Simulation summary

- Sc2Rh5AlB2 (space group P4/mbm), neutral Rh-on-Al antisite, 40-atom cell: DFT-r2SCAN calculated energy gap between occupied and unoccupied states 0.000 eV
- L12 Pd3Sn, Si substitutional on Sn, site fraction 1/8: r2SCAN+rVV10 calculated energy gap between occupied and unoccupied states 0.000 eV
- moissanite-6H (silicon carbide), Pd substitutional on Si (site 3 of 3), site fraction 1/24: HISS calculated energy gap between occupied and unoccupied states 0.052 eV
- B20 CoSi (space group P213): optB86b-vdW calculated energy gap between occupied and unoccupied states 0.000 eV
- ThPdPb (space group F-43m), neutral vacancy on the Pd sublattice, 24-site supercell: DFT-HSE06 calculated energy gap between occupied and unoccupied states 0.136 eV
- inverse spinel cobalt orthotitanate (space group Imma), neutral antisite Ti on the Co sublattice (4-fold site), 28-site supercell: DFT-r2SCAN (remark: not the ground state) calculated energy gap between occupied and unoccupied states 0.000 eV
- BaTi2Nb2O6 (space group P4/mmm), neutral vacancy on the Ti sublattice, 33-site supercell: DFT-HSE06 calculated energy gap between occupied and unoccupied states 0.000 eV
- zinc telluride (space group P6_422), Mo substitutional on Zn, site fraction 1/12: PBEsol+U calculated energy gap between occupied and unoccupied states 0.153 eV